## adsorbate-free (100) surface of Si0.5Ge0.5 with p(2×2)-ordered tilted dimers, O atom (bonded to Mo) of intact adsorbed MoO2Cl2, adsorbate coverage of 0.82 per nm²
r²SCAN+rVV10 results
remark: one random arrangement of the alloy; at best metastable, as a reacted form is lower
bond length d(O-Mo): 1.66 angstrom
height relative to the topmost heavy atom of the surface before adsorption: 2.6 angstrom

## hydroxylated h-La2O3(0001) with 10.0 OH nm⁻², O atom (bonded to Mo) of intact adsorbed MoO2Cl2, adsorbate coverage of 0.83 per nm²
r²SCAN+rVV10 results
remark: one of several forms of this termination; the surface is metastable, as it has a lower form; partly dissociated, with a bond stretched by over 18%; a bond of the surface opens
bond length d(O-Mo): 1.71 angstrom
height relative to the topmost heavy atom of the surface before adsorption: 1.6 angstrom